Crystal	Space group	Method	E$_f$ [eV/atom]
Ir2WTe6	P-1	r2SCAN+rVV10	-0.24
intermetallic Cu$_2$AgIn$_3$	P-4m2	r²SCAN	-0.02
CrGe3	P-3m1	r²SCAN	0.12
In$_2$GaVO$_6$ (indium gallium vanadium oxide)	P-6m2	r²SCAN	-2.08
CaBi$_2$SiO$_6$	Pna2$_1$	r²SCAN	-2.27
Mn$_6$Ga$_2$Ge (manganese gallium germanide)	C2/m	r²SCAN	-0.17
PtGe$_3$ (platinum germanide)	Cmce	r²SCAN	-0.07
TbInSiO5	P21/c	r²SCAN	-2.93
Fe4Se5	P4/n	r2SCAN+rVV10	-0.40
Nb$_2$Te$_5$ (niobium telluride)	C2/m	r2SCAN+rVV10	-0.47
AuTaWTe$_5$ (gold tantalum tungsten telluride)	C2/m	r2SCAN+rVV10	-0.19
CsTlO$_2$ (cesium thallium oxide)	Fdd2	r²SCAN	-1.08
KUVO6	P21/c	r2SCAN+rVV10	-2.93
MnGeO$_4$	Pmma	r²SCAN	-1.91
LaGa3O3	P1	r²SCAN	-2.06
MnTiO$_4$ (manganese titanium oxide)	Cmmm	r2SCAN+U	-2.56